Q: What does PBEsol+SOC give for CaMnSi₂O₆ [R-3, #148] (uniaxial strain ε = -3% along [11-20])?
A: The largest single-site spin moment (m_max) is 4.498 μB and the maximum absolute m_orb over all atomic sites is 0.000 μB.

Q: What does DFT-HSE06 give for BaRuF₆ [R-3m, #166]?
A: The largest single-site spin moment (m_max) is 1.676 μB.